First-principles data

## β-Si3N4, Pd at the Si position (Pd_{Si}), charge -3, spin 1/2, about C1 symmetry, nucleus: Pd with 4 N at 2.01 to 2.26 Å and 1 Si at 2.41 Å, part of the defect and with the most spin
HSE results
remark: transition-metal guests' couplings missed their lab check; the orbital term is left out, and may be large
isotropic ¹⁰⁵Pd hyperfine coupling a: -24.0 MHz
axial ¹⁰⁵Pd hyperfine coupling b (A∥ = a + 2b): 31.8 MHz